Simulation summary

crystal & symmetry & case & functional & remark & result \\
\hline
diamond-cubic Ge & Fd-3m & interstitial Ni, in the lowest form on its migration path & HSE06 & the same calculation in r2SCAN missed its lab check & defect relaxation volume for q = 0 6.8 Å³ \\
ruthenium metal & P63/mmc & adsorbed H* on the (0001) facet, unreconstructed, with the A step (close-packed, with a square microfacet), on the vicinal (01-19) surface with terraces 10.5 Å wide on average, between A and B steps in turn, one H per 8.1 Å of step, with H at the step, in an fcc hollow, bonded to 1 Ru of the step's foot and 2 Ru of the terrace & PBEsol & - & z − z(unrelaxed step edge) -1.07 Å; signed horizontal distance from the ideal, unrelaxed step edge (downhill positive) 3.13 Å; shortest hydrogen-ruthenium distance 1.86 Å \\
SiO2(0001) (α-quartz, 9.7 geminal SiOH/nm²) & - & ordered monolayer of the aminosilane C15H35NSi (O-H* + R-SiMe2(NMe2) → O-SiMe2R* + HNMe2, R = undecyl) & rev-vdW-DF2 & this kind of calculation missed its lab check & optimal packing density among 1.95, 2.44 and 3.25 (lowest energy per molecule) 1.95 molecules/nm² \\
H interstitial in low-density amorphous InGaZnO4 (5.24 g/cm³) & - & simulation cell of 168 atoms, sample ID 5 & HISS & a learned potential made the glass; not checked against measurements & depth of the (+1/-1) level below the conduction band edge with each charge state at its most stable site and only the hydride counted at -1 -0.39 eV; defect level +1/-1 below EC (positive = below the CBM), with each charge state at its minimum-energy site -0.06 eV \\
gas-phase dissociation InH2Me⁻ → InHMe⁻ + H & - & - & ωB97M-V//ωB97X-D3(BJ) & not checked against measurements & ΔE_diss(0 K) 2.17 eV \\
wurtzite GaN with 12.5% Li and 12.5% Nb on the cation sublattice & - & σ = 0, monodomain, single SQS configuration, Ga36Li6Nb6N48 & r2SCAN+rVV10 & this method missed its lab check; the gap is narrow, which makes responses unsure & d31 -1.7 pm/V; d15 -2.5 pm/V \\
c-silicon & - & Mn interstitial, charge 0, spin 3/2, about C3v symmetry, nucleus: Si with 4 Si at 2.32 to 2.35 Å, 4.8 Å from the atom with the most spin & r2SCAN on HSE06 geometries & the isotropic part lacks core polarization & A_iso(²⁹Si) -9.18 MHz; ²⁹Si dipolar hyperfine coupling T (A∥ = a_iso + 2T) -1.22 MHz \\
reaction Ti(N(CH3)2)3(Cp)* → Ti(N(CH3)2)2(Cp)* + N(CH3)2* on Si-terminated C49-TiSi2(021) (axes a < c < b) & - & - & rev-vdW-DF2 & - & Ti-N separation at the saddle point for the dissociating bond 3.08 Å; abs(ν_imag) at the TS, rigid slab 45 cm⁻¹; Bader charge on the adsorbate in the transition state (net) -0.68 e; ZPE difference between transition state and initial state 0.05 eV \\
m-hafnium dioxide & - & defect pair of the N interstitial and the N interstitial, charge -1, spin 1/2, about Ci symmetry, nucleus: O with 4 Hf at 2.15 to 2.26 Å, 4.54 Å from the atom with the most spin, mean of 2 alike & DD-PBE0 on HSE06 geometries & - & isotropic hyperfine interaction with the oxygen-17 nucleus -2.57 MHz; ¹⁷O axial hyperfine parameter b with A∥ = a + 2b -0.52 MHz; eQV_zz/h at the ¹⁷O nucleus -0.83 MHz; net spin within the atom's Voronoi cell 0.003 electrons \\
unsupported 10-cation-layer (011) slab cleaved from ferroelectric o-Hf0.5Zr0.5O2 (Pca21) & - & clean slab, c as the polar axis, Hf layers alternating with Zr layers & r2SCAN+rVV10 & the same calculation in HSE06 missed its lab check; it may have no barrier to the lower form; only metastable; the k-mesh can miss a band edge & bulk-referenced IP on the positive side of the polarization 5.28 eV; depth of the bulk valence band maximum below the vacuum level of the negative polar face 7.74 eV \\
native oxide of molybdenum, modeled as amorphous MoO3 with 4.1 OH per nm² & - & bis(acetylacetonato)dioxomolybdenum adsorbed, supercell area of 1.46 nm² & transition-state theory on ωB97M-V//r2SCAN+rVV10 & not checked against measurements; one patch of a glass that a learned potential made & Arrhenius activation energy of molecular desorption at 250 °C 1.52 eV; decadic logarithm of the molecular desorption rate constant in s⁻¹ at 150 °C 1.1; decadic logarithm of the molecular desorption rate constant in s⁻¹ at 250 °C 4.6; decadic logarithm of the molecular desorption rate constant in s⁻¹ at 350 °C 6.9; decadic logarithm of the molecular desorption rate constant in s⁻¹ at 450 °C 8.6 \\
adsorbed CH3C on the (111) surface of copper & - & A = 0.9 nm² & rev-vdW-DF2 & - & WF at 4.4 per nm² 3.92 eV; mean atoms-in-molecules (Bader) net charge per adsorbate at 4.4 per square nanometre -0.45 e; WF at 5.5 per nm² 3.71 eV; mean atoms-in-molecules (Bader) net charge per adsorbate at 5.5 per square nanometre -0.44 e; WF at 6.7 per nm² 3.55 eV; mean atoms-in-molecules (Bader) net charge per adsorbate at 6.7 per square nanometre -0.43 e \\
gaseous IrI(CO)3 & - & name: tricarbonyliodoiridium & B2GP-PLYP-D3(BJ)//ωB97X-D3(BJ) & not checked against measurements & IE_v 8.68 eV; AIE 8.77 eV; adiabatic electron affinity Eea 1.80 eV \\
O vacancy near the amorphous HfO2/amorphous InGaZnO4 interface & - & distance to interface 1 = 1.8 Å, in a-HfO2, Hf coordination number 3 & HSE06 & one site in one model; one charge is only metastable; a charge may be bound only by the small cell; a lower structure may be missing; this method missed its lab check; includes rebonding & mass-weighted displacement ΔQ between charge states +2 and 0 11.7 amu^½ Å \\
a-In–Ga–Zn–O with cation ratio In:Ga:Zn = 2:1:2 & - & O atom (bonded to 1 In and 3 Zn; 1.67 Å from the defect) at interstitial H (charge +1; as a hydroxyl; nearest metals Zn at 2.5 Å, Zn at 2.5 Å, Zn at 2.5 Å, In at 2.6 Å and In at 2.7 Å) & HSE06 on r2SCAN geometries & such values missed their lab check; a learned potential made the glass; the structure isn't a minimum in HSE06 & ¹⁷O quadrupole coupling C_Q (eQV_zz/h) -2.31 MHz \\
amorphous In-Ga oxide (In:Ga = 2:1) & - & O atom (bonded to 3 In and 1 Ga; 2.09 Å from the defect) at interstitial H (charge -1; as a hydroxyl; nearest metals In at 2.4 Å, In at 2.5 Å, In at 2.6 Å, Ga at 2.8 Å and In at 3.1 Å) & r2SCAN & not checked against measurements; a learned potential made the glass; the structure isn't a minimum in HSE06; it may ionize in a larger cell; metals trap two of the electrons, and in HSE06 such forms are almost never as stable as charge +1; without the cell's charged background, about 0.2 eV higher per unit of positive charge; with the core hole its sign may differ & O 1s binding energy shift without final-state effects, relative to the O average in the defect-free film -0.32 eV; defect-induced initial-state shift in the O 1s binding energy of the same atom -0.31 eV \\
borosilicate glass with four B to 15 Si (modelled as Si30B8O72) & - & reaction Si-O + HF → Si-F + H-O of one molecule with one Si-O bond, at one 1.62 Å bond picked for a low transition state, with the attacked Si bonded to 4 O, and the leaving O to 2 Si at an angle of 130° to the bond, with the molecule beside it, before it reacts & r2SCAN+rVV10 & the glass is a bond-switching model & r(Si_attacked–O_leaving) 1.62 Å; distance of the molecule's fluorine atom from the attacked silicon atom 3.12 Å; F(molecule)–H(transferred) distance 0.96 Å; interatomic distance between the departing O and the migrating H 3.33 Å \\
Zn2SiO4 with an amorphous structure & - & reaction Zn-O + H2O → Zn-OH + H-O of one molecule with one Zn-O bond, at the bond giving the lowest saddle point located & r2SCAN on r2SCAN+rVV10 geometries & barely checked against measurements; a learned potential made the glass; probably about 0.2 eV too low, to judge by coupled cluster on molecules; the search is unsure in glasses with a metal; the molecule may have easier ways to react; the attacked bond doesn't fully break; includes the molecule's move from another atom, where it may react more easily & reaction barrier measured from the molecule's most stable state beside the bond 0.26 eV \\
the gas-phase reaction MoCl5 + HOSiH2OSiH2OH → Mo(OSiH2OSiH2OH)Cl4 + HCl & - & second reactant: a molecular model of a pair of neighbouring silanols; surface modeled: silica & ωB97M-V//ωB97X-D3(BJ) & not checked against measurements; the new group bends back onto the metal, which a surface may not allow & H(products) − H(reactants) at 298 K -74.0 kJ/mol; ΔG_rxn (100 °C, 1 bar) -49.7 kJ/mol; ΔG_rxn (200 °C, 1 bar) -43.8 kJ/mol; ΔG_rxn (300 °C, 1 bar) -38.1 kJ/mol; ΔG_rxn (400 °C, 1 bar) -32.6 kJ/mol \\
Lu3Pt4 & R-3 & r2SCAN-optimized geometry & r2SCAN + Boltzmann transport with a constant mean free path & this method missed its lab check; the mean Hall coefficient's sign depends on the scattering that is assumed; the bands' parts of the mean Hall coefficient nearly cancel, so unequal scattering could change even its sign & ordinary Hall coefficient for B ∥ a and ωcτ ≪ 1 at 295 K (RH < 0 for electrons) 2.91 ×10⁻¹⁰ m³/C; ordinary Hall resistivity per unit field ρH/B at 295 K for weak B along c (negative for electron-like conduction) -1.28 ×10⁻¹⁰ m³/C; ordinary RH at 295 K (low-field limit, directional average, negative if electron-like) 1.51 ×10⁻¹⁰ m³/C \\
gas-phase reaction Ge(NEt2)4 → GeH(NEt2)3 + EtN=CHMe & - & - & PBE0-D3(BJ) & not checked against measurements & ΔH^‡(298 K), single step 280.1 kJ/mol; single-step entropy of the transition state relative to the reactants at 298 K and 1 bar -6 J/(mol K) \\
the reaction (CH3)3CNH* → (CH3)3CN* + H* on Si-terminated TaSi2(10-12) & - & - & rev-vdW-DF2 & not checked against measurements & ΔE_rxn (species adsorbed separately) 0.06 eV \\
silicon carbide & P63mc & Ni_i at the 90° Si-core Shockley partial in the basal plane, 4H polytype, Burgers vector 1/3⟨1-100⟩, line along ⟨11-20⟩, glide plane (0001), core structure: glide set, with the double-period reconstruction, one defect per 12.3 Å of line & HSE06 on r2SCAN geometries & not checked against measurements & ε(+2/+1) − E_VBM in the bulk 0.38 eV; ε(+1/0) − E_VBM in the bulk 0.70 eV \\
gas-phase reaction Si(NH2)4 → Si(NH2)3 + NH2 & - & - & ωB97M(2)//PBE0-D3(BJ) & not checked against measurements & bond strength as the dissociation enthalpy at T = 298 K 482.9 kJ/mol \\
the 180° domain wall on (10-10) in wurtzite AlN & - & the zigzag inversion boundary IDB*, at +3% biaxial strain across the polar axis & r2SCAN & not checked against measurements & domain-wall energy 210.9 mJ/m²; domain-wall migration barrier per unit area 389.6 mJ/m²; polarization change from one side of the DW to the other 241.9 μC/cm2 \\
the reaction MoBr* + H* → Mo* + HBr* on Si-terminated Mo3Si(110) & - & - & rev-vdW-DF2 & this method missed its lab check; only an estimate, as no saddle converged & E_act vs. separately adsorbed reactants 1.90 eV \\
splitting of SiH3SiH* into SiH3* + SiH* on the mixed nickel/silicon-terminated NiSi(111) surface & - & - & optB88-vdW//rev-vdW-DF2 & not checked against measurements & ΔE_rxn (species adsorbed separately) -0.92 eV \\
0.25 ML O(fcc)/Ir(111)-(2×2) & - & C atom (in C4H10AlO; bonded to 3 H and C; C-C 1.51 Å) of reacted AlMe2(OiPr) (split into C4H10AlO (on Ir and O) and CH3 (on O)), coverage 0.98 × 10¹⁴ cm⁻² & RPBE ΔSCF on r2SCAN+rVV10 geometries & its lab check passed, but had no case like this; other products may be lower & C 1s XPS peak position on a Fermi-referenced binding-energy scale calibrated with one measured line 283.99 eV \\
gaseous MoSF2⁺ & - & doublet, cation of: difluorosulfidomolybdenum & ωB97X-D3(BJ) & - & ω_harm (mode 1 of 6, numbered by increasing wavenumber) 121 cm⁻¹; ω_harm (mode 2 of 6, numbered by increasing wavenumber) 209 cm⁻¹; ω_harm (mode 3 of 6, numbered by increasing wavenumber) 218 cm⁻¹; ω_harm (mode 4 of 6, numbered by increasing wavenumber) 658 cm⁻¹; ω_harm (mode 5 of 6, numbered by increasing wavenumber) 759 cm⁻¹; ω_harm (mode 6 of 6, numbered by increasing wavenumber) 808 cm⁻¹ \\
gaseous Ru(C2Me2)(CO)4 & - & name: (2-butyne)tetracarbonylruthenium & ωB97X-D3(BJ) & - & zero-point vibrational energy 3.278 eV \\
the gas-phase dissociation SiH2(NMe3)⁺ → SiH2⁺ + NMe3 & - & - & ωB97M-V//ωB97X-D3(BJ) & not checked against measurements & ΔE_diss(0 K) 3.76 eV \\
one Ti atom on substrate-free monolayer 1H-WSe2 with a W-centred vacancy complex that includes all six Se neighbours, three from each face & - & transition-state structure for through-plane migration across the sheet & r2SCAN+rVV10 & - & magnitude of z relative to the sheet midplane 0.15 Å; Bader charge of Ti 1.24 e; Hirshfeld-partitioned spin magnetization on Ti 0.96 μB; N↑ − N↓ 2 μB; r_min(Ti–W) 2.99 Å; deformation energy, E_def, of the 2D sheet 1.01 eV \\